{"formula": "germanium vacancy close to the interface between SiO2 and Si0.75Ge0.25(001) strained to the Si lattice constant", "case": "depth in Si0.75Ge0.25 = 2.1 Å relative to interface 1, first-shell neighbours 1×Ge, 3×Si", "xc": "HISS", "remark": "one site in one model; one charge is only metastable; the defect moves or rebonds away from this site; includes a wider rearrangement of the stack; the same calculation in HSE06 missed its lab check", "transition level above valence band of Si0.75Ge0.25 (+1/0) [eV]": -0.05}
{"formula": "splitting of adsorbed (CH3)3CN into adsorbed CH3C(CH2)(CH3)N and one hydrogen adatom on the nitrogen-terminated (10-11) plane of epsilon-phase TaN", "xc": "r2SCAN+rVV10//rev-vdW-DF2", "remark": "not checked against measurements", "reaction energy (each species adsorbed separately) [eV]": -0.53}
{"formula": "Pca2₁ Hf0.5Zr0.5O2 with Y on 12.5% and Nb on 12.5% of the cation sites", "case": "relaxed lattice parameters and positions (zero stress), one Hf12Zr12Y4Nb4O64 SQS, no configurational averaging", "xc": "r²SCAN", "mean static permittivity (at fixed strain)": 26.6, "static permittivity along the long axis a (at fixed strain)": 22.2, "static permittivity along b (at fixed strain)": 28.9, "static permittivity along the polar axis c (at fixed strain)": 28.7}
{"formula": "the gas-phase reaction WO2(OiPr)2 → WO2H(OiPr) + Me2CO", "xc": "CCSD(T)//PBE0-D3(BJ)", "remark": "not checked against measurements", "reaction enthalpy at 298 K [kJ/mol]": 172.3}
{"formula": "clean Mo(110)", "case": "reaction SiMe3(NMe2) → SiMe3* + NMe2* (dissociative adsorption), slab model with a 1.12 nm² lateral cell", "xc": "RPBE//r2SCAN+rVV10", "remark": "not checked against measurements", "adsorption energy before reaction (negative if bound) [eV]": 0.53, "reaction energy (from the separated reactants to the product) [eV]": -0.32}
{"formula": "titanium disilicide (TiSi2)", "sg": "Cmcm", "case": "Ti antisite on the Si site, Si (4c), 1NN: Si, 2.38 Å", "xc": "r²SCAN", "relaxation volume (216-site supercell) [Å³]": 6.7, "distance from the defect atom to the nearest Si atom [Å]": 2.59, "displacement of the Ti defect atom from the center of its site [Å]": 0.58, "Bader charge of the Ti defect atom [e]": 0.95}
{"formula": "an isolated pair of neutral Kr and Tc atoms", "case": "lowest electronic state found, relative to the separate atoms", "xc": "scalar-relativistic MP2", "remark": "not checked against measurements; less sure, as one determinant describes the pair poorly", "interaction energy (2 Å apart) [eV]": 3.796}
{"formula": "2H-MoS2", "sg": "P63/mmc", "case": "Ag on Mo's site", "xc": "r2SCAN+rVV10 with HSE06 band edges", "remark": "a further charge may be stable", "lowest stable charge [e]": -2}
{"formula": "α-cristobalite SiO2(101) terminated by 4.9 non-geminal single silanol groups per nm²", "case": "reaction Hf-O-H* + GaMe3 → Hf-O-GaMe2* + CH4 (next cycle's ligand exchange; following O-H* + HfCl4 → O-HfCl3* + HCl and then O-HfCl3* + H2O → O-HfCl2(OH)* + HCl and then O-HfCl2(OH)* + H2O → O-HfCl(OH)2* + HCl and then O-HfCl(OH)2* + H2O → O-Hf(OH)3* + HCl; the grafted Hf is bonded to one O and one OH of the surface), slab model with a 1.63 nm² lateral cell", "xc": "transition-state theory on rev-vdW-DF2//r2SCAN+rVV10", "remark": "r2SCAN+rVV10 missed its lab check on barriers", "log10 of the rate constant of crossing the barrier in s⁻¹ (from the adsorbed state, 300 °C)": 6.7, "log10 of the rate constant of crossing the barrier in s⁻¹ (from the adsorbed state, 400 °C)": 7.5}
{"formula": "w-AlN:La with La at 8.33% of cation sites", "case": "(0001) film, -2% biaxial strain, one Al44La4N48 SQS", "xc": "GGA-PBEsol", "remark": "the same calculation in r2SCAN+rVV10 missed its lab check", "electromechanical coupling kt² [%]": 4.1}
{"formula": "non-crystalline In–Ga–Zn oxide with [In]:[Ga]:[Zn] = 1:1:2", "case": "O atom (bonded to 2 Ga and 1 Zn; 2.66 Å from the defect) at an O vacancy (charge +2; the missing O was bonded to 2 In and 1 Ga; nearest metals In at 2.2 Å, Ga at 2.5 Å, In at 2.5 Å, Zn at 3.4 Å and In at 3.9 Å)", "xc": "r²SCAN", "remark": "such values missed their lab check; a learned potential made the glass; includes a lasting rearrangement of the glass", "quadrupole coupling C_Q of ¹⁷O [MHz]": 4.90, "field-gradient asymmetry η": 0.50}
{"formula": "gas-phase dissociative electron attachment e⁻ + VO(OMe)2 → V(OMe)2 + O⁻", "xc": "ωB97M-V//ωB97X-D3(BJ)", "remark": "not checked against measurements; unsure, as CCSD(T) disagrees", "thermochemical threshold energy at 0 K [eV]": 4.26}
{"formula": "isolated Ru adatom on Cu(100) with 25% Pd in the top layer", "xc": "r2SCAN+rVV10", "remark": "not checked against measurements; the added element's arrangement is assumed", "hopping diffusion barrier in the easiest direction [eV]": 0.801, "barrier for exchange with a surface atom [eV]": 0.796}
{"formula": "the reaction CHCHC* → CHC* + CH* on Rh(211)", "xc": "r2SCAN+rVV10//rev-vdW-DF2", "remark": "not checked against measurements; the slab's lower magnetic state isn't used", "reaction energy (each species adsorbed separately) [eV]": -0.51}
{"formula": "amorphous In-Ga-Zn oxide (In:Ga:Zn = 5:1:6)", "case": "O atom (bonded to 1 In and 3 Zn; 3.23 Å from the defect) at an O vacancy holding two H (charge 0; as two H on metals; the missing O was bonded to 2 In and 1 Ga; nearest metals Ga at 1.8 Å, In at 2.1 Å, Zn at 3.0 Å, In at 3.2 Å and Zn at 3.4 Å)", "xc": "HSE06 on r2SCAN geometries", "remark": "such values missed their lab check; a learned potential made the glass; includes a lasting rearrangement of the glass", "quadrupole coupling C_Q of ¹⁷O [MHz]": -1.94}
{"formula": "RhAl(110) slab with one Mo atom substituted at the Rh site 2.3 Å below its Al/Rh-terminated surface", "xc": "rev-vdW-DF2", "remark": "this method missed its lab check on pure metals", "substitution energy (Mo taken from solid Mo, Rh returned to solid Rh) [eV]": 2.93, "segregation energy (from the like site 4.3 Å deep, negative if this site is favored) [eV]": 0.25}
{"formula": "ordered Hf0.5Zr0.5O2", "sg": "Pc", "case": "defect pair of an interstitial H atom and F replacing O, polar orthorhombic phase, Hf and Zr in alternate (001) planes, charge +1, spin 1/2, on the O site with 1 Hf and 2 Zr at a mean 2.11 Å, about C1 symmetry, nucleus: Zr with 7 O at 2.07 to 2.21 Å, 3.34 Å from the atom with the most spin", "xc": "r2SCAN on HSE06 geometries", "remark": "hardly checked against measurements for such a metal; this charge is never the stable one; much of the isotropic part may be the PAW potential's error; the isotropic part is numerically unsure by about 3 MHz; the orbital term is left out, and may be large; the isotropic part lacks core polarization; in a test radical the isotropic part was over 25% off the all-electron value", "isotropic ⁹¹Zr hyperfine coupling a [MHz]": 17.9}
{"formula": "aqueous Si-Ge oxidation by CH3CO3H (SiGe cluster model: Si(OH)3-GeH3)", "case": "3 more waters included explicitly, 1 mol dm⁻³ etchant, oxidation proceeds stepwise", "xc": "LC-ωPBE-D3(BJ)/SMD//B3LYP-D4", "remark": "this method missed its lab check; in ωB97M-V/SMD it lies below a neighboring minimum, so is no barrier from that side", "Gibbs energy of the second transition state relative to the separated reactants (H transfer, 25 °C) [kJ/mol]": 60.5}
{"formula": "gas-phase reaction NbH3Cp2 → NbH3Cp + Cp", "xc": "rev-vdW-DF2//PBE0-D3(BJ)", "remark": "not checked against measurements", "reaction enthalpy at 298 K [kJ/mol]": 460.6}
{"formula": "interstitial O near the interface of SiO2 on Si3N4", "case": "1.9 Å into the amorphous SiO2 from interface 1, bonded to 2 Si at charge +2, bonded to 2 Si at charge -2", "xc": "HISS", "remark": "one site in one model; shallow levels aren't counted; includes a wider rearrangement of the stack; the defect moves or rebonds away from this site", "stable charge with the Fermi level at the VBM of amorphous Si3N4 [e]": 2, "stable charge with the Fermi level at the CBM of amorphous Si3N4 [e]": -2}
{"formula": "polar o-Hf0.25Zr0.75O2 with 6.25% of the cations replaced by Ce", "case": "zero stress, single Zr23Hf7Ce2O64 SQS, lowest-energy unconstrained switching path found, 32 f.u. reversed", "xc": "GGA-PBEsol", "remark": "not checked against measurements; its saddle is one of uniform reversal", "switching barrier [meV per formula unit]": 36.3}
{"formula": "Ge(110) surface with all other sites capped by H", "case": "band of the umbrella of CH3 bonded to Si (one mode per cell) at the reacting site after the step SiH3CH3(g) → SiH2CH3* + H* (at two bonded surface atoms (bare Ge and bare Ge)), computational cell 1.4 nm² in area", "xc": "r2SCAN+rVV10", "remark": "not checked against measurements; this method's intensities are noisy on Si and Ge, and weak ones by twofold or more; the product may have lower forms", "infrared intensity (per cell, field normal to the surface) [km/mol]": 4.5}
{"formula": "zincblende Si0.5Ge0.5", "case": "B replacing Ge, an ordered alloy, charge -1, Td symmetry, local vibrational mode: the highest of 2, 3-fold degenerate", "xc": "r²SCAN", "harmonic wavenumber [cm-1]": 591, "harmonic wavenumber (64-site cell, one k-point) [cm-1]": 602, "harmonic wavenumber (¹⁰B in place of ¹¹B at the defect's B) [cm-1]": 614}
{"formula": "wurtzite beryllia", "case": "interstitial B atom, using elemental reference phases for the atomic chemical potentials", "xc": "HSE06", "remark": "a lower state may be missing; not checked against measurements", "formation energy with Fermi level in mid gap [eV]": 8.25, "most stable charge with Fermi level in mid gap [e]": 1, "formation energy with Fermi level at valence band top (charge +1) [eV]": 3.46, "formation energy with Fermi level at valence band top (charge 0) [eV]": 8.84, "formation energy with Fermi level at valence band top (charge -1) [eV]": 15.48, "formation energy with Fermi level at valence band top (charge -3) [eV]": 30.25}
{"formula": "a free-standing (001) film of 6 cation layers cut from anatase (I41/amd) TiO2", "case": "2×2 cell, with 6 H2O taken up on each face per 57 Å² cell", "xc": "one-shot HSE06 on r2SCAN+rVV10 orbitals and geometries", "remark": "the same calculation in r2SCAN+rVV10 missed its lab check", "surface energy (mean of both faces, relative to the crystal and free H2O at 0 K) [J/m²]": -0.27, "energy change from the bare film (per H2O taken up, negative if favorable) [eV]": -0.804}
{"formula": "rocksalt-structured GaN with substitutional Nd at a cation fraction of 4.17%", "case": "relaxed lattice parameters and positions (zero stress), one Ga46Nd2N48 SQS, no configurational averaging", "xc": "LDA", "remark": "not checked against measurements", "lattice constant a [Å]": 4.237}
{"formula": "c-boron nitride", "case": "interstitial H atom, neutral charge state, 1 unpaired electron, defect concentration 1 × 10²⁰ cm⁻³", "xc": "r2SCAN + T-matrix and Boltzmann transport", "remark": "this method missed its lab check; leaves out scattering by the defect's spin or reorientation", "mean phonon-defect scattering rate (3 THz) [ns⁻¹]": 0.043, "mean phonon-defect scattering rate (4 THz) [ns⁻¹]": 0.15, "mean phonon-defect scattering rate (6 THz) [ns⁻¹]": 0.94, "mean phonon-defect scattering rate (8 THz) [ns⁻¹]": 4.1, "mean phonon-defect scattering rate (12 THz) [ns⁻¹]": 81, "mean phonon-defect scattering rate (16 THz) [ns⁻¹]": 86}
{"formula": "reaction PHBr2⁺(g) → PBr2⁺(g) + H(g)", "xc": "ωB97M-V//ωB97X-D3(BJ)", "remark": "not checked against measurements", "dissociation energy at 0 K [eV]": 2.03}
{"formula": "vanadium disilicide (VSi2)", "sg": "P6222", "case": "(10-11) slab, outer planes as cut: V/VSi/Si/Si2 at depths of 0.0/0.6/1.1/1.7 Å", "xc": "RPBE//rev-vdW-DF2", "remark": "not checked against measurements", "surface energy (at mid-range chemical potentials) [J/m²]": 2.58}
{"formula": "reaction SeS2(g) → SeS(g) + S(g)", "xc": "CCSD(T)//ωB97X-D3(BJ)", "remark": "not checked against measurements", "bond dissociation energy at 0 K [eV]": 2.32}
{"formula": "SiI4 adsorbed on Ru(0001), with a quarter layer of O in hcp hollows (2×2)", "case": "coverage 0.99 per nm², reacted: split into SiI (on O and Ru) and 3 × I (on Ru), 3 I-Si bonds opened", "xc": "vdW-DF2", "remark": "not checked against measurements; other products may be lower", "reactive adsorption energy from the gas (negative if exothermic) [eV]": -4.02}
{"formula": "cubic diamond (carbon)", "case": "interstitial Ar atom", "xc": "HSE06", "distance from the Ar atom to its nearest neighbour, C (charge +2) [Å]": 1.60, "distance from the Ar atom to its nearest neighbour, C (charge +1) [Å]": 1.51, "distance from the Ar atom to its nearest neighbour, C (charge 0) [Å]": 1.46}